With GGA-PBEsol, we obtain for neutral As on the Ga site (site 2 of 2) in InGaAlAs₃ in Pm, #6 (24-site supercell) a mean radial displacement of the defect's first coordination shell (positive outward) of 0.106 angstrom and a maximum atomic displacement in the host lattice of 0.112 angstrom.
With GGA-PBEsol, we obtain for GeSiP2 in Cm a shortest interatomic contact of 2.317 angstrom.
Calculations on Fe₃Co₂Ni in P2/m, #10 with GGA-PBEsol yield a mean atomic volume of 10.9 Å³ per atom.
Calculations on CdZnAl₂Ga₂O₈ in Imm2, #44 with LDA yield an electron effective mass of 0.27 m_e.
Calculations on a MgCd₃O₄(010) slab in Amm2, #38 (film thickness 13.0 Å) with GGA-PBE (remark: doubtful: it includes the strain energy of another functional's geometry) yield a surface energy γ of 0.77 J/m^2.
With PET-OMat-S (machine-learned potential), we obtain for neutral Se on the Te site (site 1 of 2) in Zn₃SeTe₂ in P3m1, #156 (24-site supercell, all Δμ = 0 relative to the elemental phases) a formation energy E_f of -0.42 eV.
Calculations on a CrNbO₄(110) slab in I4₁md, #109 (film thickness 7.0 Å) with GGA-PBE yield an ionisation energy of 6.07 eV.
With MS2, we obtain for Na₄RuIrO₆ in C2, #5 a largest local spin magnetic moment μ_spin of 1.520 Bohr magnetons.
Calculations on W₄S₃Se₂Te₃ in Pm, #6 with vdW-DF-C09 yield a heat of formation of -0.43 eV atom⁻¹.
Calculations on the neutral P self-interstitial in AlIn₃P₄ in P-43m, #215 (32-site supercell) with r²SCAN yield a net magnetic moment of the simulation cell (spin only) of 1 Bohr magnetons and a largest local spin magnetic moment μ_spin of 0.248 Bohr magnetons.
With GGA-PBEsol, we obtain for a PbSi₂Ge₃(11-20) slab in P3m1, #156 (film thickness 4.1 Å) a DOS within ~0.2 eV of EF of 0.477 states/eV per atom.
With GGA-PBE, we obtain for the (10-10) surface of wurtzite AlP in P63mc (16.7 Å film) an ionisation energy of 5.69 eV.